| Formula | Case | Method | Remark | new fluorine–titanium bond length in the product [Å] | new titanium–oxygen bond length in the product [Å] |
|---|---|---|---|---|---|
| bare rutile-phase TiO$_{2}$(110) slab | ligand transfer O* + TiF4 → O-TiF3* + F*, which hands F to a top Ti atom (originally bonded to 5 O), simulation cell with a 1.15 nm² cross-section parallel to the surface | r2SCAN+rVV10 | sensitive to the slab's thickness | 1.77 | 2.27 |